* 4H-silicon carbide (P6_3mc, hexagonal), Pt dopant on a Si site, 4H polytype, charge +1, spin 1/2, on the hexagonal site of Si, about Cs symmetry, nucleus: Si with 4 C at 1.86 to 1.88 Å, 3.15 Å from the atom with the most spin: r²SCAN on HSE06 geometries site spin magnetisation (Voronoi-cell integration) 0.012 electrons
* C (Fd-3m), Si on C's site next to a vacancy of C, charge -1, spin 1/2, about C2h symmetry, nucleus: C with 4 C at 1.53 to 1.55 Å, 2.47 Å from the atom with the most spin, mean of 4 alike: r²SCAN on HSE06 geometries site spin magnetisation (Voronoi-cell integration) 0.013 electrons